Simulation summary

Calculations on a ferroelectric Pca2_1 Hf<sub>0.5</sub>Zr<sub>0.5</sub>O<sub>2</sub>(001) film sandwiched between Ti-terminated TiN(111) electrodes under short-circuit conditions (8 cation planes thick, ordered alloy, rock-salt TiN strained to fit the film, abrupt single-domain model, polarization counted from cubic fluorite, with Al in place of the metal of the electrode's first plane at its top interface, at the top electrode) with RPBE on r2SCAN+rVV10 geometries (remark: the same calculation in r2SCAN+rVV10 missed its lab check; electrons in the film probably pin an interface's barrier; includes any change in the interface's bonding) yield a Φ<sub>n</sub>(P away from electrode) − Φ<sub>n</sub>(P toward electrode) of 0.49 eV.